## wurtzite ZnO, -1.6% uniaxial strain parallel to [11̄00]
PBE results
lattice parameter a: 3.246 Å
unit-cell edge length c: 5.314 Å
crystal density: 5.509 g/cm3
mean nearest-neighbour (NN) spacing: 1.995 Å
min. Zn–1NN distance: 1.995 Å
first-shell Zn bond distance (max.): 2.004 Å
measured: unstrained ZnO (P63mc): density = 5.67 g/cm³ (298 K); unstrained ZnO (hexagonal, P63mc): a = 3.249, c = 5.205 Å